Computed values

CaMg5Sc4 (P4/mmm), La substituting for Sc (next to 8 Mg and 6 Sc), 1 in 16 by PBEsol → mean density of states in a window of roughly ±0.4 eV centred on E_F 1.060 states/eV per atom
Hf3Zr3Ir4Cu2 (C2/m) by SevenNet-0 (machine-learned potential) (remark: doubtful: it relaxed to a cell whose proportions differ from the given one's by over 8%) → Θ_D (elastic) 164.9 K
ordered Ta0.2Nb0.8C (R-3m), neutral tantalum-on-niobium antisite (site 1 of 2), 40-atom cell, chemical potentials of the pure elements by r2SCAN → E_f -0.1 eV
2H-CuAlO2 (P6_3/mmc), rhodium incorporated on the copper sublattice, 25% Rh doping by HSE06 → computed energy of the lowest unoccupied state relative to the highest occupied state 0.000 eV
ZrPdCuIn (F-43m) by r2SCAN → unit-cell edge length a 6.497 Å, ρ_calc 9.106 g cm⁻³, mean nearest-neighbour distance 2.813 Å, average distance between Zr and its 8 nearest neighbours 2.813 Å
LiOH (P4/nmm), neutral H vacancy, 24-atom cell by HSE06+D3 → computed largest energy gap near the Fermi level 3.159 eV, computed energy of the lowest unoccupied state relative to the highest occupied state 3.159 eV, net spin magnetic moment per cell 1 μ_B, maximum site-projected spin moment 0.730 μ_B
CaGa2Sn (0 0 1) surface (Pnma), 11.3 Å thin film by AM05 → vacuum work function 3.8 eV
HgGeSb2 (I-42d) by r2SCAN → mean density of states in a window of roughly ±0.2 eV centred on E_F 0.035 states/eV per atom
Pt13Ni3 (Amm2), gold incorporated on the nickel sublattice (next to 2 Ni and 10 Pt), 1/6 substitution by r2SCAN → mean density of states in a window of roughly ±0.4 eV centred on E_F 1.135 states/eV per atom, spin polarisation in the vicinity of the Fermi level -25.03 %, net spin magnetic moment per cell 11.92 μ_B, maximum site-projected spin moment 1.104 μ_B
RbLi2F3 (Immm), (100) surface, 9.6 Å film by r2SCAN+SOC → ionisation energy 7.2 eV
CaH12O6Cl2 (P321), neutral O vacancy (4-fold site), 42-atom cell, from the pure elements by SevenNet-l3i5 (machine-learned potential) → E_f 3.3 eV
ordered Hf0.25Zr0.5Ti0.25Si2 (Amm2), neutral zirconium vacancy, 36-atom supercell by r2SCAN → average outward movement of the atoms coordinating the defect site -0.123 Å, maximum host-atom displacement Δr_max 0.238 Å
MgBeHg6S8 (F-43m) by MVS → electron band mass 0.17 mₑ
NiC4N6 (P4_2/mnm), antimony incorporated on the nickel sublattice, 1/4 substitution by r2SCAN → net spin magnetic moment per cell 5 μ_B, maximum site-projected spin moment 1.647 μ_B
HgZn2O3 (Fdd2), (010) surface, 15.3 Å film by optB88-vdW → ionisation energy 5.2 eV
Ta2NbNi3Al6 (Cm), neutral aluminum vacancy (site 4 of 6), 36-atom cell, chemical potentials of the pure elements by optPBE-vdW → E_f 2.3 eV
modified-fluorite RuO2, nickel incorporated on the ruthenium sublattice, 1/16 substitution by AM05 (remark: doubtful: it includes the strain energy of another functional's geometry) → substitutional energy 0.9 eV
LaYBiTe (R3m), selenium incorporated on the tellurium sublattice, 1/7 substitution by r2SCAN+D3(BJ) → substitutional energy -0.6 eV
MnB4 (Pnnm) by LDA → mean density of states in a window of roughly ±0.2 eV centred on E_F 0.197 states/eV per atom, spin polarisation in the vicinity of the Fermi level -11.14 %, maximum site-projected spin moment 0.570 μ_B
Ni2B (I4/mcm), gallium incorporated on the boron sublattice, 1/8 substitution by HSE06 → substitutional energy 1.1 eV
Zr3TeSe2 (R32) by optPBE-vdW → transverse elastic wave velocity in the polycrystal 2.992 km s⁻¹, Θ_D (elastic) 353.2 K
V3W3Cr2 (0 1 0) surface (Immm), 6.4 Å thin film by HSE06 (remark: doubtful: it includes the strain energy of another functional's geometry) → surface energy γ 3.6 J/m2
Sr2PdGa10 (1 0 1) surface (I4/mmm), 4.3 Å thin film by r2SCAN → mean nearest-neighbour distance 2.639 Å, film thickness measured between the outermost atomic centers 3.465 Å, min. internuclear distance 2.510 Å
MgY3Zn4 (R-3m) by vdW-DF3-opt2 → mean density of states in a window of roughly ±0.4 eV centred on E_F 0.646 states/eV per atom
TiCrCo2 (P4/mmm) by r2SCAN (remark: doubtful) → mean density of states in a window of roughly ±0.4 eV centred on E_F 0.419 states/eV per atom, spin polarisation in the vicinity of the Fermi level 64.80 %, maximum site-projected spin moment 2.454 μ_B
Rb2AgBr3Cl (Amm2) by LDA → ΔH_f -1.4 eV per atom
SrCaMnO4 (I4mm), neutral strontium vacancy, 28-atom cell, chemical potentials of the pure elements by r2SCAN → E_f 9.3 eV
ZnMn2SnO6 (R3) by BLYP → maximum site-projected spin moment 4.124 μ_B
ordered Hf0.25Zr0.25Ti0.5N (P4mm) by HSE06 → mean density of states in a window of roughly ±0.4 eV centred on E_F 0.321 states/eV per atom
PuOsB2 (Pnma), Ta substituting for Pu, 1 in 8 by HSE06 → mean density of states in a window of roughly ±0.4 eV centred on E_F 0.233 states/eV per atom, spin polarisation in the vicinity of the Fermi level 10.63 %, net spin magnetic moment per cell 30.67 μ_B, maximum site-projected spin moment 4.342 μ_B
Cd2MgZnSTe3 (Cm) by HSE06 → computed energy gap 1.4 eV
Hf3ZrTiSe10, Sb substituting for Se (site 2 of 10) in a sheet, 1 in 20 by vdW-DF-cx (remark: doubtful: it includes the strain energy of another functional's geometry) → substitutional energy 2.5 eV